Computed values

[DFT (r2SCAN)] LaFe₂Co₂B [Cmm2, No. 35]: principal EFG component Vzz at the B site = -0.08 ×10²¹ V/m², ηQ(B) = 0.11, B NQCC (absolute value) = 0.075 MHz, max. NQR freq. (B) = 0.038 MHz
[r²SCAN+rVV10] Sr₃AsCl₃ [Pm-3m, No. 221]: As 4s PDOS per atom integrated over occupied states = 1.7, occupied As 4s band center relative to the valence band maximum = -9.02 eV, As 4p PDOS per atom integrated over occupied states = 5.1, occupied As 4p band center relative to the valence band maximum = -0.93 eV, Cl 3p PDOS per atom integrated over occupied states = 5.8, occupied Cl 3p band center relative to the valence band maximum = -4.39 eV
[r²SCAN+rVV10] K₅Cr₂S₆ [Cc, No. 9]: energy above the hull (EAH) = 70 meV per atom, cohesive energy = 3.54 eV atom⁻¹, density ρ = 2.17 g/cm3
[r²SCAN+U] Na₃Sc₃CrO₈ [R-3m, No. 166]: mean Bader atomic volume of sodium = 8.0 Å^3, mean Bader atomic volume of scandium = 8.4 Å^3, mean Bader atomic volume of chromium = 6.9 Å^3, mean Bader atomic volume of oxygen = 15.3 Å^3
[DFT (r2SCAN)] La₂MgAg₃In₄ [P-4m2, No. 115]: principal EFG component Vzz at the La site = 6.85 ×10²¹ V/m², ηQ(La) = 0.18, La NQCC (absolute value) = 34.1 MHz, max. NQR freq. (La) = 7.29 MHz, principal EFG component Vzz at the Mg site = -0.70 ×10²¹ V/m², ηQ(Mg) = 0.00
[DFT (r2SCAN)] LiCe2In3 [P63/mmc]: mean Bader atomic volume of lithium = 3.8 Å^3, mean Bader atomic volume of cerium = 25.5 Å^3, mean Bader atomic volume of indium = 32.4 Å^3
[DFT (r2SCAN)] HfIrAl [Cmcm, No. 63]: Re εr at 633 nm wavelength = 2.3, imaginary permittivity ε″ at 633 nm = 15
[DFT (r2SCAN)] Ti2V4Si3C3 [C2/c]: interband imaginary permittivity ε″ at 3 eV = 13, interband imaginary permittivity ε″ at 5 eV = 14
[DFT (r2SCAN)] ordered Ba₀.₅Ca₀.₅MgSn [P-3m1, No. 164], 119Sn Mössbauer effect: isomeric shift of Sn referred to CaSnO₃ or SnO₂ = 1.80 mm/s, Sn Mössbauer ΔEQ = -0.07 mm/s, principal EFG component Vzz at the Sn site = 0.86 ×10²¹ V/m², ηQ(Sn) = 0.00
[DFT (r2SCAN)] Gd₂Ru₃Ge₅ [Ibam, No. 72]: V/N = 18 A^3/atom
[r²SCAN+rVV10 shifted to the HSE06 gap] C₈H₈ClN₃O₅Ru [P-1, No. 2]: static refractive index n(0) = 1.86, high-frequency dielectric constant ε∞ = 3.47, real part of the complex refractive index at 589 nm = 1.93, long-wavelength Δn = 0.236, birefringence at 589 nm = 0.308, Abbe number = 15
[DFT (r2SCAN)] Cs2RbGaF6 [Fm-3m]: E_f = -3.1 eV atom⁻¹
[DFT (r2SCAN)] Nb4CoPt3 [Pmm2]: mean net atomic charge of Nb from Bader analysis = 1.09 e, mean net atomic charge of Co from Bader analysis = -0.60 e, mean net atomic charge of Pt from Bader analysis = -1.25 e
[DFT (r2SCAN)] NbCr₂Ni₉ [P4/mmm, No. 123]: mean Bader atomic volume of niobium = 11.9 Å^3, mean Bader atomic volume of chromium = 9.9 Å^3, mean Bader atomic volume of nickel = 11.7 Å^3
[r²SCAN+rVV10] TlAg₃HfS₄ [P-43m, No. 215]: average electron effective mass = 0.64 m_0
[DFT (r2SCAN)] TiNb₃Ru₄ [P4/mmm, No. 123]: mean net atomic charge of Ti from Bader analysis = 1.45 e, mean net atomic charge of Nb from Bader analysis = 1.13 e, mean net atomic charge of Ru from Bader analysis = -1.21 e
[r²SCAN+U] Mn2NbV3O12 [P1]: principal EFG component Vzz at the Nb site = 7.87 ×10²¹ V/m², ηQ(Nb) = 0.24, Nb NQCC (absolute value) = 60.9 MHz, max. NQR freq. (Nb) = 10.1 MHz
[DFT (r2SCAN)] PaPu2Zn6 [R-3m]: E_f = -0.3 eV atom⁻¹
[r²SCAN+rVV10] As2Se2S [C2/m]: principal EFG component Vzz at the S site = 7.52 ×10²¹ V/m², ηQ(S) = 0.58, S NQCC (absolute value) = 12.6 MHz, max. NQR freq. (S) = 6.66 MHz
[DFT (r2SCAN)] CaFeRuP₂ [I-4m2, No. 119]: V/N = 15 A^3/atom
[DFT (r2SCAN)] Ca₆In₅Sn [Cmmm, No. 65]: dNN(Ca–In) = 3.25 Å, dNN(Ca–Sn) = 3.29 Å
[DFT (r2SCAN)] Pd₄BiAs [P2₁/m, No. 11]: ρλ along the worst axis = 18.9 ×10⁻¹⁶ Ω m²
[r²SCAN+rVV10] Tl2ZrI2Br4 [C2/m]: E_f = -1.2 eV atom⁻¹
[r²SCAN+rVV10 shifted to the HSE06 gap] Tl₃DyY₂Se₆ [C2/m, No. 12] (remark: 4f levels left out): theoretical absorption edge offset above Eg = 1.17 eV, energy at which direct absorption first reaches 10 per micrometre = 3.44 eV, α_direct at λ = 589 nm = 0.00 per μm, limiting efficiency of a 0.5-micrometre-thick solar cell based on the direct absorption spectrum = 3.4 %